Simulation summary

CH3CH2OH adsorbed on Rh(111) precovered with 1.9 (MeCp) per nm², 1.57 nm² cell | optB88-vdW//rev-vdW-DF2 (remark: the same calculation in rev-vdW-DF2 missed its lab check on clean surfaces) | energy of adsorption (negative = exothermic) -0.73 eV
N₂H₄* on Ru(101̄5) at an acac precoverage of 1.8 nm⁻², 1.69 nm² cell, acac: acetylacetonate | rev-vdW-DF2 (remark: this method missed its lab check on clean surfaces) | energy of adsorption (negative = exothermic) -2.55 eV
SiH2(NHtBu)2 adsorbed on hydroxylated bixbyite In2O3(111), with 3.4 bridging OH per nm², coverage 0.56 per nm², intact | RPBE-D3//r²SCAN+rVV10 (remark: not checked against measurements; at best metastable, as a reacted form is lower in r2SCAN+rVV10) | adsorption energy, defined as E(adsorbate/surface) − E(surface) − E(free adsorbate) -1.26 eV
acetylacetone (enol) adsorbed on bare Cu(110), coverage 0.93 per nm², intact | rev-vdW-DF2 (remark: the same calculation in r2SCAN+rVV10 missed its lab check) | adsorption energy, defined as E(adsorbate/surface) − E(surface) − E(free adsorbate) -0.83 eV
Si3H8 adsorbed on Ni-terminated δ-Ni2Si(100) (axes b < a < c) precovered with 2.9 PF3 per nm², 1.05 nm² cell | optB88-vdW//rev-vdW-DF2 (remark: the same calculation in rev-vdW-DF2 missed its lab check on clean surfaces; the layer rearranges into a higher form than its reference, and a lower one may exist; an adsorbate has partly split; it may split as it lands) | energy of adsorption (negative = exothermic) -2.90 eV | adsorption energy difference from the bare surface (positive if weaker) 0.32 eV
MoH2Cp2 adsorbed on Mo(110) precovered with 6.8 O per nm², 1.75 nm² cell | RPBE//rev-vdW-DF2 (remark: the same calculation in rev-vdW-DF2 missed its lab check on clean surfaces; an adsorbate's ring lies on the surface, and has nearly left its metal) | energy of adsorption (negative = exothermic) -1.47 eV
MoF6 adsorbed on hydroxylated β-Ga2O3(010), with 5.8 terminal OH and 5.8 bridging OH per nm², coverage 0.73 per nm², intact | RPBE-D3//r²SCAN+rVV10 (remark: not checked against measurements; at best metastable, as a reacted form is lower in r2SCAN+rVV10; a bond of the surface opens) | adsorption energy, defined as E(adsorbate/surface) − E(surface) − E(free adsorbate) -0.53 eV
Si2H6 adsorbed on Si-terminated TaSi2(10-12) precovered with 15.7 F per nm², 1.53 nm² cell | optB88-vdW//rev-vdW-DF2 (remark: the same calculation in rev-vdW-DF2 missed its lab check on clean surfaces; the surface itself rearranges; the layer rearranges into a lower form than its reference; it may split as it lands; the layer has a lower arrangement that the search missed; the search may have missed a lower arrangement of the layer; may include a further rebuilding of the surface) | energy of adsorption (negative = exothermic) -0.54 eV